At the r²SCAN+rVV10 level, Br6 Cu1 S2 (space group P-1) shows a magnetic moment of 0.00 μB per atom.